| compound | space group | case | method | minimum S–S separation [angstrom] |
|---|---|---|---|---|
| Ca3Mn6S2I16 | P1, triclinic | two widely spaced dopants | r2SCAN+rVV10 | 4.724 |
| Cd9Se3Te5S | P3, trigonal | two widely spaced dopants | DFT-HSE06 | 8.339 |